{"formula": "ordered Hf0.25Zr0.75S0.5SeTe0.5", "case": "2D form", "xc": "r²SCAN", "energy of mixing from Hf2SSe2Te and Zr2SSe2Te as such sheets [meV/atom]": -0.045}